Q: What does optB88-vdW//r²SCAN+rVV10 give for bis(ethylcyclopentadienyl)ruthenium adsorbed on a full inhibitor layer of ethanol (bound by EtOH + OH* → C2H5O* + H2O; 4.1 per nm²) on amorphous TiO2 with 4.1 OH/nm² (1.46 nm² cell) (remark: not checked against measurements; one patch of a glass that a learned potential made)?
A: The non-dissociative adsorption energy (negative if bound) is -1.00 eV.

Task: estimate the rev-vdW-DF2//r²SCAN+rVV10 result for (cyclopentadienyl)tris(dimethylamido)hafnium adsorbed on a full inhibitor layer of hexanethiol (bound by HexSH → C6H13S* + ½ H2; 5.7 per nm²), less one molecule per cell, on bare Ru(0001) (1.57 nm² cell) (remark: not checked against measurements).
Answer: non-dissociative adsorption energy (negative if bound) -0.65 eV

Task: estimate the ωB97M-V//r²SCAN+rVV10 result for tricarbonyl(trimethylenemethane)ruthenium adsorbed on a full inhibitor layer of butyltrihydroxysilane (bound by Si(nBu)(OH)3 + H* → SiC4H11O2* + H2O; 2.8 per nm²), less one molecule per cell, on amorphous SiO2 with 4.1 OH/nm² (1.45 nm² cell) (remark: not checked against measurements; one patch of a glass that a learned potential made; the slab has a lower form).
Answer: non-dissociative adsorption energy (negative if bound) -0.71 eV

Q: What does optB88-vdW//r²SCAN+rVV10 give for bis(ethylcyclopentadienyl)ruthenium adsorbed on a full inhibitor layer of (dimethylamino)trimethylsilane (bound by SiMe3(NMe2) + H* → SiC3H9* + C2H7N; 3.4 per nm²) on amorphous InGaZnO4 with 6.9 OH/nm² (1.16 nm² cell) (remark: not checked against measurements; crowded by its periodic images; one patch of a glass that a learned potential made; the slab has a lower form)?
A: The non-dissociative adsorption energy (negative if bound) is -0.97 eV.